DFT results

Q: What does r2SCAN+D3(BJ) give for ordered Hf0.5Zr0.5IrW (Imm2) (remark: doubtful: the cell and its end members may not have kept one structure)?
A: The alloy formation enthalpy from the F-43m parent compounds HfZrW4 and HfZrIr4 is -72.63 meV/atom.

Task: estimate the r2SCAN+D3(BJ) result for HfZrIr3W (R3m) (remark: doubtful: the cell and its end members may not have kept one structure).
Answer: alloy formation enthalpy from the F-43m parent compounds HfZrW4 and HfZrIr4 -113.6 meV/atom